a-Si26.7Ca13.8O44N15.5 by r2SCAN+rVV10 (remark: a learned potential made the glass) → density 2.829 g/cm³, Young's modulus 92.9 GPa, mean coordination of the cations 4.76, mean bond length 2.013 Å, formation energy -2.62 eV/atom
amorphous Ti44Al37Ta19 oxide by r2SCAN+rVV10 (remark: a learned potential made the glass) → density 4.713 g/cm³, Young's modulus 133 GPa, mean coordination of the cations 5.26, mean bond length 1.906 Å, formation energy -3.20 eV/atom
a-Al-Si-La-O (cation ratio Al:Si:La = 50:27:23) by r²SCAN (remark: a learned potential made the glass) → calculated gap with tail states 4.29 eV
a-Zn-Ga-O (cation ratio Zn:Ga = 59:41) by r2SCAN+rVV10 (remark: a learned potential made the glass) → density 5.308 g/cm³, Young's modulus 93.9 GPa, mean coordination of the cations 4.23, mean bond length 1.937 Å, formation energy -1.76 eV/atom
a-Hf-Sr-Nb-O (cation ratio Hf:Sr:Nb = 54:32:14) by r2SCAN+rVV10 (remark: a learned potential made the glass) → density 7.039 g/cm³, Young's modulus 97.4 GPa, mean coordination of the cations 6.37, mean bond length 2.258 Å, formation energy -3.51 eV/atom
amorphous Y53Ta27Hf14Sr6 oxide by r²SCAN (remark: a learned potential made the glass) → static dielectric constant 19.8
amorphous arsenic-tellurium-selenium-sulfur (5 at.% As, 78 at.% Te, 6 at.% Se and 11 at.% S) by r2SCAN+rVV10 (remark: a learned potential made the glass) → density 5.359 g/cm³, Young's modulus 17.8 GPa, mean coordination 2.30, mean bond length 2.731 Å, formation energy 0.110 eV/atom
a-(Al0.78La0.22)2O3 by r²SCAN (remark: a learned potential made the glass) → static dielectric constant 12.3
amorphous Si58Zn33Sr9 oxide by r2SCAN with HSE06's shift (remark: a learned potential made the glass) → calculated Tauc gap 4.89 eV, refractive index at 633 nm 1.619
a-In-Ga-Si-Sn-O (cation ratio In:Ga:Si:Sn = 38:29:18:15) by r2SCAN with HSE06's shift (remark: a learned potential made the glass) → refractive index at 633 nm 1.922
a-Al15.3Hf14.5Si8.4O47.5N14.2 by r²SCAN (remark: a learned potential made the glass) → static dielectric constant 13.1
amorphous La70Ta30 oxide by r2SCAN+rVV10 (remark: a learned potential made the glass) → density 7.015 g/cm³, Young's modulus 87.3 GPa, mean coordination of the cations 6.75, mean bond length 2.374 Å, formation energy -3.57 eV/atom
a-Zr-Hf-La-O (cation ratio Zr:Hf:La = 63:22:15) by r²SCAN (remark: a learned potential made the glass) → static dielectric constant 22.4
a-Si37.7O36.1N26.2 by r2SCAN+rVV10 (remark: a learned potential made the glass) → density 2.537 g/cm³, Young's modulus 125 GPa, mean coordination of the cations 3.98, mean bond length 1.683 Å, formation energy -2.03 eV/atom
amorphous Ge28As27S45 by HSE (remark: a learned potential made the glass) → calculated gap without tail states 2.32 eV
amorphous La62Si38 oxynitride with 46% N by r²SCAN (remark: a learned potential made the glass) → static dielectric constant 22.7